[DFT-r2SCAN] Sr2Pt4SnSi3 (space group P-4m2): average QTAIM atomic volume of Sr = 17.1 Å3, average QTAIM atomic volume of Pt = 24.8 Å3, average QTAIM atomic volume of Sn = 18.5 Å3, average QTAIM atomic volume of Si = 14.2 Å3
[DFT-r2SCAN] Cu2CdSiS4 (space group Pmn21): average QTAIM atomic volume of Cu = 13.9 Å3, average QTAIM atomic volume of Cd = 19.1 Å3, average QTAIM atomic volume of Si = 6.1 Å3, average QTAIM atomic volume of S = 25.0 Å3
[r²SCAN+rVV10] BaPt2Bi2 (space group I4/mmm): average QTAIM atomic volume of Ba = 26.5 Å3, average QTAIM atomic volume of Pt = 26.6 Å3, average QTAIM atomic volume of Bi = 25.4 Å3
[DFT-r2SCAN] V2MnRh9 (space group P4/mmm): average QTAIM atomic volume of V = 9.0 Å3, average QTAIM atomic volume of Mn = 10.1 Å3, average QTAIM atomic volume of Rh = 14.9 Å3
[DFT-r2SCAN] Y3Mg3NiPt2 (space group P-62m): average QTAIM atomic volume of Y = 16.5 Å3, average QTAIM atomic volume of Mg = 7.7 Å3, average QTAIM atomic volume of Ni = 39.4 Å3, average QTAIM atomic volume of Pt = 37.8 Å3
[DFT-r2SCAN] LiRhTiO4 (space group Imma): average QTAIM atomic volume of Li = 3.2 Å3, average QTAIM atomic volume of Rh = 12.0 Å3, average QTAIM atomic volume of Ti = 6.8 Å3, average QTAIM atomic volume of O = 13.0 Å3
[DFT-r2SCAN] Ca2Ta2O7 (space group P21): average QTAIM atomic volume of Ca = 11.8 Å3, average QTAIM atomic volume of Ta = 9.2 Å3, average QTAIM atomic volume of O = 14.1 Å3
[DFT-r2SCAN] TlAc(SeO4)2 (space group C2/m): average QTAIM atomic volume of Tl = 31.1 Å3, average QTAIM atomic volume of Ac = 23.0 Å3, average QTAIM atomic volume of Se = 8.6 Å3, average QTAIM atomic volume of O = 17.7 Å3
[r²SCAN+rVV10] Ac3AlS6 (space group Cmc21): average QTAIM atomic volume of Al = 5.4 Å3, average QTAIM atomic volume of Ac = 24.9 Å3, average QTAIM atomic volume of S = 33.6 Å3
[r²SCAN+rVV10] C14H11N2O11Tb (space group P-1): average QTAIM atomic volume of N = 12.4 Å3, average QTAIM atomic volume of H = 3.2 Å3, average QTAIM atomic volume of Tb = 13.2 Å3, average QTAIM atomic volume of C = 8.4 Å3, average QTAIM atomic volume of O = 16.0 Å3
[r²SCAN+U] Ba2GaMoO6 (space group I4/mmm): average QTAIM atomic volume of Ba = 20.4 Å3, average QTAIM atomic volume of Ga = 7.2 Å3, average QTAIM atomic volume of Mo = 9.3 Å3, average QTAIM atomic volume of O = 12.1 Å3
[DFT-r2SCAN] Sr2Ag2NiO2Se2 (space group I4/mmm): average QTAIM atomic volume of Ag = 19.0 Å3, average QTAIM atomic volume of Sr = 16.8 Å3, average QTAIM atomic volume of Ni = 10.5 Å3, average QTAIM atomic volume of O = 13.1 Å3, average QTAIM atomic volume of Se = 27.4 Å3
[DFT-r2SCAN] SrSc2S4 (space group Pnma): average QTAIM atomic volume of Sr = 18.0 Å3, average QTAIM atomic volume of Sc = 10.2 Å3, average QTAIM atomic volume of S = 28.4 Å3
[r²SCAN+rVV10] La3BiAs (space group Pnma): average QTAIM atomic volume of La = 27.5 Å3, average QTAIM atomic volume of Bi = 45.2 Å3, average QTAIM atomic volume of As = 33.6 Å3
[DFT-r2SCAN] VFe4 (space group P42/m): average QTAIM atomic volume of V = 10.2 Å3, average QTAIM atomic volume of Fe = 12.3 Å3
[r²SCAN+U] CaY3Ti4O12 (space group P1): average QTAIM atomic volume of Ca = 11.4 Å3, average QTAIM atomic volume of Y = 12.2 Å3, average QTAIM atomic volume of Ti = 7.6 Å3, average QTAIM atomic volume of O = 12.7 Å3